First-principles data

r2SCAN meta-GGA predicts that B19 WIr (space group Pmma) (remark: +3.03 eV on another face) has an E$_{ads}$(C) − E$_{ads}$(O) (r2SCAN) of 2.477 eV. r2SCAN meta-GGA gives cubic Laves phase ZrMo$_2$ (remark: +3.41 eV and +3.14 eV on other faces) an E$_{ads}$(C) − E$_{ads}$(O) (r2SCAN) of 3.58 eV. r2SCAN meta-GGA predicts that monoclinic Rh$_5$B$_2$ (space group #15) (remark: +1.26 eV and +2.15 eV on other faces) has an E$_{ads}$(C) − E$_{ads}$(O) (r2SCAN) of 2.094 eV.